Simulation summary

According to ωB97X-D3(BJ), gaseous Pd(PF3)⁻ (doublet, anion of: (trifluorophosphine)palladium) has an interatomic distance d(Pd-P) of 2.080 Å.